Computed values

shorted FeCAP made of (001)-oriented Pca21 Hf0.5Zr0.5O2 and (111)-oriented, nitrogen-terminated TiN electrodes, 8 cation planes thick, ordered alloy, rock-salt TiN strained to fit the film, abrupt single-domain model, polarization counted from cubic fluorite, with 1/2 H added for each outermost cation at its top interface, polarized toward the top interface, at the interface that the polarization points toward / r2SCAN+rVV10 (remark: not checked against measurements; an electrode reconstructed; the film reconstructed here) / largest outward offset of the film's O from its terminal cation layer 0.07 Å